We ran r2SCAN meta-GGA on a Si dangling bond (backed by three Si, a centre of the Pb family) with added Cl near the interface of SiO2 on fully strained Si0.75Ge0.25(110) (a∥ = a_Si) (Si0.75Ge0.25 side of interface 1, d = 1.0 Å) (remark: one site in one model; the site was built around H, so may be tight; a lower structure may be missing; not checked against measurements) and found that its binding energy (positive if bound) relative to a free Cl atom (charge 0 before and after) is 3.88 eV, its binding energy (positive if bound) relative to a free Cl atom (Fermi level at the VBM of Si0.75Ge0.25) is 3.88 eV, its binding energy (positive if bound) relative to a free Cl atom (Fermi level at mid-gap of Si0.75Ge0.25) is 3.88 eV and its binding energy (positive if bound) relative to a free Cl atom (Fermi level at the CBM of Si0.75Ge0.25) is 3.73 eV.